Simulation summary

r²SCAN, without spin-orbit coupling, over all directions gives monoclinic SrCa2O3 (C2/m, monoclinic) an electron band mass of 0.56 m₀. HSE06 with spin-orbit coupling where it matters, over all directions predicts that tetragonal Bi2CdO4 (I4/mmm, tetragonal) has an electron band mass of 0.32 m₀. HSE06 with spin-orbit coupling where it matters, over all directions predicts that CrVO4-type InPO4 has an electron band mass of 0.40 m₀. r²SCAN+rVV10 gives orthorhombic ordered Mg0.5Zn0.5O (Cmmm, orthorhombic) an electron band mass of 0.32 m₀. When SiC (phase not stated) is measured, the electron mass is 0.6 m_e (mean value). r²SCAN gives tetragonal SiC (P42/mnm, tetragonal) an electron band mass of 0.37 m₀. r²SCAN, without spin-orbit coupling, over all directions gives tetragonal Li2BeSiSe4 (I-4, tetragonal) an electron band mass of 0.43 m₀. r²SCAN, without spin-orbit coupling, over all directions predicts that triclinic Zn8Ge6IrNbO24 (P-1, triclinic) has an electron band mass of 0.39 m₀. r²SCAN gives triclinic MgBe7Si8N16 (P1, triclinic) an electron band mass of 0.53 m₀. r²SCAN, without spin-orbit coupling, over all directions predicts that LiCuAlBS4 (Pc) has an electron band mass of 0.88 m₀. r²SCAN gives SrSnF6 (R-3) an electron band mass of 0.65 m₀. HSE06 with spin-orbit coupling where it matters, over all directions predicts that tetragonal BeSi4O9 (P42, tetragonal) has an electron band mass of 0.53 m₀.